First-principles data

## 2-fold supercell of the (10-11) grain boundary in ruthenium with carbon replacing the host atom at the more open site
r²SCAN results
grain boundary expansion: 0.570 Å
specific resistance: 0.741 fΩ m²

## Σ17(410) Cu GB with C_i at site 3
r²SCAN results
grain boundary expansion: 0.476 Å
specific resistance: 0.521 fΩ m²

## (10-11) grain boundary in ruthenium with oxygen occupying interstice 1 and replacing the host atom at the spacious site
r²SCAN results
grain boundary expansion: 1.47 Å
specific resistance: 1.292 fΩ m²

## Σ5(310) boundary of copper with its most spacious atomic site left vacant in a cell enlarged by a factor of 2
r²SCAN results
grain boundary expansion: 0.593 Å
specific resistance: 0.253 fΩ m²

## Cu Σ11(332) grain boundary with S at interstitial site 3
r²SCAN results
grain boundary expansion: 0.660 Å
specific resistance: 0.477 fΩ m²

## Σ27(115) CSL boundary in copper with O interstitials in voids 1 and 2
r²SCAN results
grain boundary expansion: 1.44 Å
specific resistance: 2.493 fΩ m²